First-principles data

crystal & symmetry & case & experiment & functional & remark & formation energy [eV/atom] \\
\hline
Fe2RuSr3S9 & P-3m1 & - & - & r2SCAN meta-GGA & doubtful & -0.98 \\
cubic CuLaO3 & - & - & - & r²SCAN+rVV10 & - & -2.35 \\
Ti4C3O & Cmmm & - & - & BLYP & doubtful: it includes the strain energy of another functional's geometry & -1.48 \\
Cu2In5 & C2/m & - & - & OFR2 & doubtful: it includes the strain energy of another functional's geometry & 0.10 \\
MoO2 & Fm-3m & - & MoO2 (P21/c): formation enthalpy -588.9 kJ/mol (298 K) & RPA@r²SCAN & - & -1.82 \\
TaBiPb2O6 & Pmm2 & - & - & DFT (PBEsol) & - & -1.74 \\
V2CuSi2 & P4/mbm & - & - & DFT-LDA & doubtful: it includes the strain energy of another functional's geometry & -0.30 \\
Ni6PtCoSi8 & Pm & - & - & DFT-LDA & doubtful: it includes the strain energy of another functional's geometry & -0.62 \\
Ti2Co2Hf3Si5 & Pmm2 & - & - & DFT (PBEsol) & - & -0.31 \\
AuMn5 & P-62m & - & - & vdW-DF-cx & doubtful: it includes the strain energy of another functional's geometry & 0.61 \\
KSbI4 & C2/m & - & - & DFT-LDA & doubtful: it includes the strain energy of another functional's geometry & -1.02 \\
TaPtS2Te2 & P3m1 & - & - & r²SCAN+D3(BJ) & - & -0.56 \\
MnCaAsH & P4/nmm & - & - & DFT-LDA & doubtful: it includes the strain energy of another functional's geometry & -0.67 \\
MnCu2Cl4 & I-4 & - & - & DFT (PBEsol) & - & -0.68 \\
NiAgSn6 & R-3 & - & - & r2SCAN meta-GGA & - & 0.10 \\
AlFe2S2 & I4/mmm & - & - & SCAN & doubtful: it includes the strain energy of another functional's geometry & -0.02 \\
Ni8Pt & I4/mmm & FM & - & r²SCAN+rVV10 & - & -0.03 \\
SnGePb4 & P3m1 & - & - & AM05 & doubtful: it includes the strain energy of another functional's geometry & 0.29 \\
RhFeCrGe & F-43m & - & - & r2SCAN meta-GGA & - & -0.06 \\
PdHf2Si2 & P4/mbm & - & - & revTPSS & doubtful: it includes the strain energy of another functional's geometry & -0.96 \\
W2GaC & R3m & - & - & PET-OMAD-S (machine-learned potential) & - & 0.03 \\
AgAu5Pd6 & P2/m & - & - & MACE-MPA-0 (machine-learned potential) & - & -0.08 \\
Co3Ir3Al5Ge & Cmm2 & - & - & DFT (PBEsol) & - & -0.67 \\
GaNiSc2 & P4/mmm & - & - & r2SCAN meta-GGA & - & -0.59 \\
MoNbTi2Si4 & Pmmm & - & - & DFT (PBEsol) & - & -0.48 \\
Mn2FeGe3 & Cmmm & - & - & PET-OMat-S (machine-learned potential) & - & -0.18 \\
KPdF3 & Pm-3m & - & - & AM05 & - & -1.74 \\
Cd7ZnSeTe7 & Pmm2 & - & - & DFT (PBEsol) & - & -0.39 \\
NbHf4C5 & I4/m & - & - & DFT (PBEsol) & - & -0.95 \\
AgPt4Mg & F-43m & - & - & HSE06 hybrid DFT & - & -0.38 \\
In2TeS4 & C2/m & - & - & PET-OMat-S+D3(BJ) (machine-learned potential) & - & -0.44 \\
GaPdNb6 & P-3 & - & - & r2SCAN meta-GGA & - & -0.23 \\